{"formula": "calcite LuBO3 (10-14) surface", "sg": "#167", "xc": "r²SCAN", "ionisation energy [eV]": 6.52}
{"formula": "GaSiPN4", "sg": "R-3", "case": "(0001) surface", "xc": "r²SCAN", "ionisation energy [eV]": 6.02}
{"formula": "Cs2PbMgTe4 (001) surface", "sg": "#70", "xc": "r²SCAN+rVV10", "ionisation energy [eV]": 4.66}
{"formula": "MgCd4S5 (210) surface", "sg": "#82", "xc": "r²SCAN+rVV10", "ionisation energy [eV]": 6.34}
{"formula": "Cs3AsTe3 (11-20) surface", "sg": "#160", "xc": "r²SCAN+rVV10", "ionisation energy [eV]": 3.07}
{"formula": "α-PbSnF4 (001) surface", "xc": "r²SCAN+rVV10", "ionisation energy [eV]": 5.93}
{"formula": "MgSi8C8 (0001) surface", "sg": "#166", "xc": "r²SCAN", "ionisation energy [eV]": 2.74}
{"formula": "B1 MgTe (100) surface", "xc": "r²SCAN+rVV10", "ionisation energy [eV]": 5.17}